[DFT (LDA)] tetragonal Mg9In2Al (P4/mmm), neutral Mg_{In}, supercell of 48 atoms: N(E) within ~0.4 eV of E_F = 0.405 states/eV per atom
[DFT (LDA)] tetragonal Cu9SbAs2S12 (I-42m), Ge_{As}, substituted fraction x = 1/4: N(E) within ~0.4 eV of E_F = 0.313 states/eV per atom
[DFT (PBEsol)] Ti2Ga (I4/mmm), Zr substituting for Ti, 1 in 18: N(E) within ~0.4 eV of E_F = 0.873 states/eV per atom
[DFT (LDA)] tetragonal V5S4 (I4/m), P_{S}, substituted fraction x = 1/12: N(E) within ~0.4 eV of E_F = 0.647 states/eV per atom
[hybrid DFT (HSE06)] tetragonal AgAl2Te4 (P-42m): N(E) within ~0.4 eV of E_F = 0.370 states/eV per atom
[AM05] rhombohedral Nb6Fe7 (R-3m): N(E) within ~0.4 eV of E_F = 1.218 states/eV per atom, spin polarization near E_F = -7.63 %, largest local magnetic moment (spin contribution) = 1.242 μB
[HSEsol] cubic CuGa4AlO8 (F-43m), neutral H_{i}, supercell of 28 atoms (remark: doubtful: a missing or small moment may come from starting with too little spin, or none): N(E) within ~0.4 eV of E_F = 0.081 states/eV per atom
[optB88-vdW] cubic ScTaRuIr (F-43m), neutral V_{Ta}, supercell of 32 atoms: N(E) within ~0.4 eV of E_F = 0.672 states/eV per atom